At the DFT-r2SCAN level, Al5SrBa4Ge (P-6m2, No. 187) shows a nearest-neighbour spacing d(Al–Al) of 2.69 Å, a Ba–Al nearest-neighbor distance of 3.43 Å and a Sr–Ge nearest-neighbor distance of 3.43 Å.
According to DFT-r2SCAN, PtIrCoTa (Pmmm, No. 47) has a Co–Pt nearest-neighbor distance of 2.70 Å and a Ta–Ir nearest-neighbor distance of 2.70 Å.
At the DFT-r2SCAN level, ZnPdPr (P-62m, No. 189) shows a Pd–Zn nearest-neighbor distance of 2.67 Å and a Pr–Pd nearest-neighbor distance of 3.01 Å.
According to r2SCAN+rVV10, C18H12N6 (P-1, No. 2) has a C–H nearest-neighbor distance of 1.08 Å and a C–N nearest-neighbor distance of 1.33 Å.
According to DFT-r2SCAN, AuCu4 (I4/m, No. 87) has a nearest-neighbour spacing d(Cu–Cu) of 2.54 Å and a Cu–Au nearest-neighbor distance of 2.64 Å.
At the r2SCAN+U level, MoW2AlO8 (P2/c, No. 13) shows an Al–O nearest-neighbor distance of 1.86 Å, a W–O nearest-neighbor distance of 1.86 Å and a Mo–O nearest-neighbor distance of 2.08 Å.
According to DFT-r2SCAN, Nb4SbS8 (P63/mmc, No. 194) has a Nb–S nearest-neighbor distance of 2.46 Å and a Sb–S nearest-neighbor distance of 2.73 Å.
At the r2SCAN+U level, A-site-ordered perovskite Al4Mn3YO12 shows an Al–O nearest-neighbor distance of 1.90 Å, a Mn–O nearest-neighbor distance of 1.92 Å and an Y–O nearest-neighbor distance of 2.53 Å.
According to DFT-r2SCAN, Ni12CoMn3 (P4/mmm, No. 123) has a Co–Ni nearest-neighbor distance of 2.45 Å, a nearest-neighbour spacing d(Ni–Ni) of 2.45 Å and a Mn–Ni nearest-neighbor distance of 2.50 Å.
According to DFT-r2SCAN, RhNiSi2 (P4mm, No. 99) has a Ni–Si nearest-neighbor distance of 2.30 Å and a Rh–Si nearest-neighbor distance of 2.43 Å.
According to DFT-r2SCAN, RuMg2La2 (C2/c, No. 15) has a La–Ru nearest-neighbor distance of 2.60 Å and a Mg–Ru nearest-neighbor distance of 2.85 Å.
At the DFT-r2SCAN level, AlYGe2 (I4/mmm, No. 139) shows an Al–Ge nearest-neighbor distance of 2.60 Å, a nearest-neighbour spacing d(Ge–Ge) of 2.82 Å and an Y–Ge nearest-neighbor distance of 2.97 Å.
At the DFT-r2SCAN level, ScAu8Al2 (C2/m) shows an Au–Al nearest-neighbor distance of 2.67 Å and a Sc–Au nearest-neighbor distance of 2.81 Å.
At the DFT-r2SCAN level, In2Sc2Y2O (I4/mmm, No. 139) shows a Sc–O nearest-neighbor distance of 2.21 Å, an Y–O nearest-neighbor distance of 2.62 Å and a Sc–In nearest-neighbor distance of 3.07 Å.
According to DFT-r2SCAN, Ag6SrSi2 (P4/mmm, No. 123) has a nearest-neighbour spacing d(Si–Si) of 2.37 Å, an Ag–Si nearest-neighbor distance of 2.59 Å, a nearest-neighbour spacing d(Ag–Ag) of 2.87 Å and a Sr–Si nearest-neighbor distance of 3.35 Å.
At the DFT-r2SCAN level, Tc3Nb2Zr (P4/mmm, No. 123) shows a Nb–Tc nearest-neighbor distance of 2.73 Å and a Zr–Tc nearest-neighbor distance of 2.84 Å.